Simulation summary

RPA+ on r2SCAN's orbitals predicts that Co<sub>i</sub> migration in 3C-SiC (neutral, unpaired electrons: 1) (remark: this method missed its lab check) has an activation energy for 3D migration of 2.65 eV.